First-principles data

According to harmonic transition-state theory on optB88-vdW//rev-vdW-DF2, *CHNH → *HCN + *H on the Al/Ru-terminated RuAl(110) facet (remark: the same calculation in rev-vdW-DF2 missed its lab check on barriers) has a base-10 logarithm of the forward reaction rate constant in s⁻¹ at 200 °C of 1.7, a base-10 logarithm of the forward reaction rate constant in s⁻¹ at 300 °C of 3.8, a base-10 logarithm of the forward reaction rate constant in s⁻¹ at 400 °C of 5.2 and a log10 of the reverse rate constant in s⁻¹ at 300 °C, per site at unit coverages of -0.1.

At the harmonic transition-state theory on RPBE//rev-vdW-DF2 level, the elementary step Al(CH₃)₂Cl* → Al(CH₃)₂* + Cl* on Al₃Sc(111) (Al/Sc termination, Br precoverage 7.7 nm⁻²) (1.16 nm² cell) (remark: the saddle has no imaginary mode on a rigid slab; the saddle is mainly another motion than the bond's breaking; may be too fast, as any rise to the separated fragments isn't counted; the reactant is unbound in this method, so this means little) shows a base-10 logarithm of the forward reaction rate constant in s⁻¹ at 200 °C of -6.9, a base-10 logarithm of the forward reaction rate constant in s⁻¹ at 300 °C of -3.8 and a base-10 logarithm of the forward reaction rate constant in s⁻¹ at 400 °C of -1.7.

According to harmonic transition-state theory on RPBE//rev-vdW-DF2, the reaction Ir(MeCp)(cod)* → Ir(cyclo[CCH2CH2CHCHCH2CH2CH])(MeCp)* + H* on Ir(111) precovered with 5.6 CO per nm² (1.61 nm² cell, cod: 1,5-cyclooctadiene) (remark: may be too fast, as any rise to the separated fragments isn't counted; the reactant is unbound in this method, so this means little) has a base-10 logarithm of the forward reaction rate constant in s⁻¹ at 200 °C of -0.7, a base-10 logarithm of the forward reaction rate constant in s⁻¹ at 300 °C of 1.7 and a base-10 logarithm of the forward reaction rate constant in s⁻¹ at 400 °C of 3.5.

At the harmonic transition-state theory on r2SCAN+rVV10//rev-vdW-DF2 level, the reaction SiH2I2* → SiHI2* + H* on Si-terminated Mo5Si3(110) (remark: the same calculation in rev-vdW-DF2 missed its lab check on barriers; it probably has a faster way to split; further bonds break past the saddle) shows a base-10 logarithm of the forward reaction rate constant in s⁻¹ at 200 °C of 3.9, a base-10 logarithm of the forward reaction rate constant in s⁻¹ at 300 °C of 5.6, a base-10 logarithm of the forward reaction rate constant in s⁻¹ at 400 °C of 6.7, a log10 of the reverse rate constant in s⁻¹ at 300 °C, per site at unit coverages of 1.1 and a log10 γ at 300 °C, γ = reaction probability per gas-surface collision of 0.0.

At the harmonic transition-state theory on r2SCAN+rVV10//rev-vdW-DF2 level, the reaction HCl* → Cl* + H* on Ni-terminated δ-Ni2Si(100) (axes b < a < c) precovered with 5.7 Cl per nm² (1.05 nm² cell) (remark: the same calculation in rev-vdW-DF2 missed its lab check on clean surfaces' barriers; an adsorbed state may be short-lived) shows a base-10 logarithm of the forward reaction rate constant in s⁻¹ at 200 °C of 10.6, a base-10 logarithm of the forward reaction rate constant in s⁻¹ at 300 °C of 11.1 and a base-10 logarithm of the forward reaction rate constant in s⁻¹ at 400 °C of 11.5.

At the harmonic transition-state theory on rev-vdW-DF2 level, the reaction Rh(acac)(cod)* → Rh(CH3C(O)CHC(CH2)O)(cod)* + H* on Rh(111) precovered with 5.7 CO per nm² (1.57 nm² cell, acac: acetylacetonate, cod: 1,5-cyclooctadiene) (remark: this method missed its lab check on clean surfaces' barriers; may be too fast, as any rise to the separated fragments isn't counted) shows a base-10 logarithm of the forward reaction rate constant in s⁻¹ at 200 °C of 9.6, a base-10 logarithm of the forward reaction rate constant in s⁻¹ at 300 °C of 10.2 and a base-10 logarithm of the forward reaction rate constant in s⁻¹ at 400 °C of 10.7.

At the harmonic transition-state theory on r2SCAN+rVV10//rev-vdW-DF2 level, loss of one H atom from adsorbed CH₃N(CH₃)CH₂CH₂ to the surface, forming CH₃N(CH₃)CHCH₂* and H*, on Al-terminated Ni₂Al₃(101̄1) (remark: the same calculation in rev-vdW-DF2 missed its lab check on barriers; the barrier may be too low, as DFT didn't follow the whole path) shows a base-10 logarithm of the forward reaction rate constant in s⁻¹ at 200 °C of 0.6, a base-10 logarithm of the forward reaction rate constant in s⁻¹ at 300 °C of 3.0, a base-10 logarithm of the forward reaction rate constant in s⁻¹ at 400 °C of 4.8 and a log10 of the reverse rate constant in s⁻¹ at 300 °C, per site at unit coverages of 1.3.

According to harmonic transition-state theory on optB88-vdW//rev-vdW-DF2, CH₃CHCH₃* → CH₃CCH₃* + H*, Al/Cu-terminated η2-CuAl(001), axes b < c < a (remark: the same calculation in rev-vdW-DF2 missed its lab check on barriers) has a base-10 logarithm of the forward reaction rate constant in s⁻¹ at 200 °C of -1.1, a base-10 logarithm of the forward reaction rate constant in s⁻¹ at 300 °C of 1.5, a base-10 logarithm of the forward reaction rate constant in s⁻¹ at 400 °C of 3.3 and a log10 of the reverse rate constant in s⁻¹ at 300 °C, per site at unit coverages of 5.9.

At the harmonic transition-state theory on r2SCAN+rVV10//rev-vdW-DF2 level, the reaction Al(CH₃CH(CH₂)CH₃)3F* → Al(CH₃CH(CH₂)CH₃)2F* + CH₃CH(CH₂)CH₃* on Al-terminated D023-ZrAl₃(110) (remark: the same calculation in rev-vdW-DF2 missed its lab check on barriers) shows a base-10 logarithm of the forward reaction rate constant in s⁻¹ at 200 °C of 5.1, a base-10 logarithm of the forward reaction rate constant in s⁻¹ at 300 °C of 6.5, a base-10 logarithm of the forward reaction rate constant in s⁻¹ at 400 °C of 7.4 and a log10 of the reverse rate constant in s⁻¹ at 300 °C, per site at unit coverages of 3.1.

At the harmonic transition-state theory on rev-vdW-DF2 level, SiH₂I₂(ads) → SiH₂I(ads) + I(ads) on TaSi₂(101̄2) (Si termination, Cl precoverage 9.2 nm⁻²) (1.53 nm² cell) (remark: this method missed its lab check on clean surfaces' barriers; the surface itself rearranges; the layer rearranges into a lower form than its reference; it may split as it lands; the layer has a lower arrangement that the search missed; the barrier may be too high, as the path starts above the reactants' lowest state; counts from the reactant's rearranged layer; the top may be too high, as its layer is in a higher form than the reactant's; may include a further rebuilding of the surface; the layer is metastable; DFT didn't follow the whole path) shows a base-10 logarithm of the forward reaction rate constant in s⁻¹ at 200 °C of -14.5, a base-10 logarithm of the forward reaction rate constant in s⁻¹ at 300 °C of -10.0 and a base-10 logarithm of the forward reaction rate constant in s⁻¹ at 400 °C of -6.7.

At the harmonic transition-state theory on optB88-vdW//rev-vdW-DF2 level, the reaction Zn(N(CH₃)₂)(C₂H₅)* → Zn(C₂H₅)* + N(CH₃)₂* on W(110) (remark: the same calculation in rev-vdW-DF2 missed its lab check on barriers; no saddle, as the path falls straight to the products) shows a base-10 logarithm of the forward reaction rate constant in s⁻¹ at 200 °C of 12.4, a base-10 logarithm of the forward reaction rate constant in s⁻¹ at 300 °C of 12.5, a base-10 logarithm of the forward reaction rate constant in s⁻¹ at 400 °C of 12.5 and a log10 of the reverse rate constant in s⁻¹ at 300 °C, per site at unit coverages of 7.9.

According to harmonic transition-state theory on rev-vdW-DF2, the reaction SiF2CH3* → SiFCH3* + F* on Si-terminated tetragonal WSi2(112) (remark: this method missed its lab check on barriers; the surface itself rearranges; the barrier may be far too high, as the top wasn't joined to the reactant; no saddle, as the path falls straight to the products) has a base-10 logarithm of the forward reaction rate constant in s⁻¹ at 200 °C of 8.1, a base-10 logarithm of the forward reaction rate constant in s⁻¹ at 300 °C of 8.8, a base-10 logarithm of the forward reaction rate constant in s⁻¹ at 400 °C of 9.3 and a log10 of the reverse rate constant in s⁻¹ at 300 °C, per site at unit coverages of 7.5.